First-principles data

r²SCAN gives barium bismuth oxide (Ba5Bi6O18) (space group R3m, rhombohedral) a net spin moment of 0.00 μ_B/atom.

r2SCAN+rVV10 gives Tl5SrTiNbSe8 (space group P21) a net spin moment of 0.00 μ_B/atom.

r²SCAN predicts that Ti2Ta2O9 (space group Pmmn) has a net spin moment of 0.00 μ_B/atom.

r²SCAN predicts that zirconium aluminum nitride (Zr6Al2N) (space group Fm-3m, cubic) (remark: the magnetic order is undecided) has a net spin moment of 0.10 μ_B/atom.

r2SCAN+U predicts that Ca7Cr4O16(PO4)2 (space group P1, triclinic) has a net spin moment of 0.00 μ_B/atom.

r²SCAN gives Zn2PdPt2O8 (space group C2/m) a net spin moment of 0.00 μ_B/atom.

HSEsol gives rubidium silver copper chloride (RbAgCu2Cl4) (space group I222, orthorhombic) a net spin moment of 0.00 μ_B/atom.

r²SCAN predicts that molybdenum technetium silicide (Mo3Tc2Si3) (space group Ibam, orthorhombic) has a net spin moment of 0.00 μ_B/atom.

r²SCAN gives Ba4MgSb3O12 (space group Im-3m, cubic) a net spin moment of 0.00 μ_B/atom.

r²SCAN predicts that Cu3Sn (space group I4/mmm) has a net spin moment of 0.00 μ_B/atom.

r²SCAN predicts that Zn2In3 (space group I-43d) has a net spin moment of 0.00 μ_B/atom.

PBEsol predicts that intermetallic MgGa4Al3 (space group P4/mmm, tetragonal) has a net spin moment of 0.00 μ_B/atom.

r2SCAN+rVV10 gives Mo2Se3S (space group P-6m2, hexagonal) a net spin moment of 0.00 μ_B/atom.

r²SCAN gives radium hafnium oxide (RaHfO3) (space group Pm-3m, cubic) a net spin moment of 0.00 μ_B/atom.

r²SCAN predicts that intermetallic Nb6NiIn (space group Pm-3, cubic) has a net spin moment of 0.23 μ_B/atom.

r2SCAN+rVV10 predicts that Na6LiSc14As7S14 (space group R-3, rhombohedral) has a net spin moment of 0.00 μ_B/atom.

r²SCAN gives ThHTe (space group P4/nmm, tetragonal) a net spin moment of 0.00 μ_B/atom.

r²SCAN gives intermetallic CaYIr3Pt (space group R3m, rhombohedral) a net spin moment of 0.00 μ_B/atom.

r2SCAN+rVV10 gives NiAs-type IrSn (space group P6_3/mmc, hexagonal) a net spin moment of 0.00 μ_B/atom.

r²SCAN predicts that calcium iron carbide (CaFeC) (space group P4_2/nnm, tetragonal) has a net spin moment of 0.00 μ_B/atom.

HSE06 predicts that cesium tantalum oxide (CsTa3O8) (space group R-3m, rhombohedral) has a net spin moment of 0.00 μ_B/atom.

r²SCAN gives CaSiTeO6 (space group P6_322, hexagonal) a net spin moment of 0.00 μ_B/atom.

r²SCAN predicts that calcium yttrium carbide (CaYC4) (space group I4_1/amd, tetragonal) has a net spin moment of 0.00 μ_B/atom.

r²SCAN gives HgTiS2 (space group P63/mmc) a net spin moment of 0.00 μ_B/atom.